Calculated properties

Q: What does GGA-PBEsol give for TiPtSi2 (space group Pmmm) (-3% uniaxial strain along [010])?
A: The calculated band gap is 0.00 eV.

Q: What does HSE give for Y3MnAl3SiGe (space group P-6) (spins ferromagnetic)?
A: The calculated band gap is 0.00 eV.

Task: estimate the LDA result for cubic TaCoSi (space group F4̄3m).
Answer: calculated band gap 1.23 eV

Q: What does HSE06+D3(BJ) give for monoclinic HfTaNb₂S₈ (space group C2/m) (+3% biaxial (100) strain at constant perpendicular cell length)?
A: The calculated band gap is 0.00 eV.

Task: estimate the rVV10 result for tetragonal Hf₃Te₂ (space group I4/mmm) (ε_[100] = +2.25%, uniaxial).
Answer: calculated band gap 0.00 eV

Task: estimate the HSE result for trigonal Sr₃MnBi₂O₉ (space group P3̄m1).
Answer: calculated band gap 0.00 eV

Task: estimate the HSE result for monoclinic CdHg₃Pb₂Si₂P₈ (space group C2).
Answer: calculated band gap 0.00 eV

Q: What does r²SCAN give for tetragonal Ti₂IrPtNi₂Zn₂ (space group P4̄m2)?
A: The calculated band gap is 0.00 eV.

Task: estimate the SOGGA11-X result for C12H10P2Te2 (space group P1) (at 2 GPa).
Answer: calculated band gap 2.77 eV

Task: estimate the HSE12s result for orthorhombic CaVCrB₆ (space group Imm2).
Answer: calculated band gap 0.00 eV

Task: estimate the r2SCAN+D4 result for monoclinic C₆H₄ClNO (space group P2₁) (external pressure of 0.5 GPa).
Answer: calculated band gap 1.12 eV

Task: estimate the r2SCAN+D3(BJ) result for orthorhombic Cu₂SnTe₃ (space group Imm2) (external pressure of 1 GPa).
Answer: calculated band gap 0.00 eV

Task: estimate the mTASK result for Ti2Si5C7 (space group R3m).
Answer: calculated band gap 1.64 eV

Q: What does TASK give for hexagonal SiHBr₃ (space group P6₃) (external pressure of 2 GPa)?
A: The calculated band gap is 6.27 eV.

Q: What does HSE give for monoclinic BaVAs₂O₈ (space group C2/m)?
A: The calculated band gap is 2.79 eV.

Task: estimate the HSE result for monoclinic BeAs₂ (space group C2/c) ((001) biaxial strain, ε = -0.8%).
Answer: calculated band gap 0.99 eV